Computed values

Compound, System, Functional, Remark, "O 1s binding energy shift in the initial-state approximation, relative to the O mean in the pristine film [eV]"
amorphous InGaZnO4 quenched at 3 K/ps, "O atom (neighbours Zn at 1.95 Å (which has 4 O), Ga at 1.97 Å (4 O), Zn at 2.02 Å (4 O), Zn at 2.18 Å (5 O)), defect-free, quenched sample 2", DFT-r2SCAN, not checked against measurements; a learned potential made the glass, 0.36